Al6Ag2As3PTe4 [Fmm2]
functional: TPSS
remark: doubtful: it includes the strain energy of another functional's geometry
energy of mixing from AgAl3As2Te2 and AgAl3P2Te2 in the P-4m2 structure: 0.881 meV/atom

Ag2Al6AsP3Te4 [Fmm2]
functional: DFT (LDA)
remark: doubtful: it includes the strain energy of another functional's geometry
energy of mixing from AgAl3As2Te2 and AgAl3P2Te2 in the P-4m2 structure: 0.997 meV/atom